With r2SCAN, we obtain for tetragonal Hf5Zn3 in P4/mmm, tetragonal ((001) biaxial strain, ε∥ = -3%, ε⊥ = 0) (remark: doubtful: the k-mesh, or the interpolation on it, may be too coarse) a density of states within about 0.2 eV of the Fermi level of 0.547 states/eV per atom.

With MS2, we obtain for tetragonal BaIrGa6 in P4/mmm, tetragonal a density of states within about 0.2 eV of the Fermi level of 0.360 states/eV per atom.

Calculations on tetragonal Ti5Ru3 in P4/mmm, tetragonal ((100) plane strained biaxially by +2.4%) with TM yield a density of states within about 0.2 eV of the Fermi level of 0.782 states/eV per atom.

With rVV10, we obtain for tetragonal Ag2AuSn in P4/mmm, tetragonal a density of states within about 0.2 eV of the Fermi level of 0.314 states/eV per atom and a mean Fermi velocity of 11.15 10⁵ m/s.

With LDA, we obtain for tetragonal CoNiP in P4/nmm, tetragonal ((100) plane strained biaxially by -1.5%) (remark: doubtful: the average over energy may be far from the value at the Fermi level itself, and can even change the other way) a density of states within about 0.2 eV of the Fermi level of 0.208 states/eV per atom.

Calculations on tetragonal Pd6SbTe2 in I4mm, tetragonal (at a pressure of 5 GPa) with HSE06 yield a density of states within about 0.2 eV of the Fermi level of 0.338 states/eV per atom.

With r2SCAN, we obtain for tetragonal Nb2MoRu4Ag in P4/mmm, tetragonal ((001) plane strained biaxially by -2%) a density of states within about 0.2 eV of the Fermi level of 0.796 states/eV per atom, an energy relative to the unstrained cell of 3.406 meV/atom and a mean in-plane stress, positive in tension of -1.755 GPa.

With WC, we obtain for hexagonal PdAg3 in P63/mmc, hexagonal a density of states within about 0.2 eV of the Fermi level of 0.300 states/eV per atom.

Calculations on hexagonal NbMo2Se4Te2 in P-6m2, hexagonal (uniaxial [11-20] strain of +1.6%) with r2SCAN+D3(BJ) (remark: doubtful) yield a density of states within about 0.2 eV of the Fermi level of 0.280 states/eV per atom, an energy relative to the unstrained cell of 1.535 meV/atom and a uniaxial stress, positive in tension of 1.094 GPa.

With PBEsol, we obtain for tetragonal BaLaFeTaO6 in I-4, tetragonal (uniaxial [100] strain of -1.6%) a density of states within about 0.2 eV of the Fermi level of 0.400 states/eV per atom, a spin polarisation near the Fermi level of -100 %, a largest spin moment on one atom of 3.563 μB, an energy relative to the unstrained cell of 1.866 meV/atom and a uniaxial stress, positive in tension of -2.731 GPa.

With PBEsol, we obtain for rhombohedral MgVBr6 in R-3, rhombohedral ((0001) plane strained biaxially by +3%) a density of states within about 0.2 eV of the Fermi level of 0.627 states/eV per atom, a spin polarisation near the Fermi level of 99.98 %, a largest spin moment on one atom of 1.206 μB, an energy relative to the unstrained cell of 5.921 meV/atom and a mean in-plane stress, positive in tension of 1.163 GPa.

Calculations on Y2TiCoSi2 in P-4m2 with PBEsol yield a density of states within about 0.2 eV of the Fermi level of 0.977 states/eV per atom, a spin polarisation near the Fermi level of 9.59 % and a largest spin moment on one atom of 0.204 μB.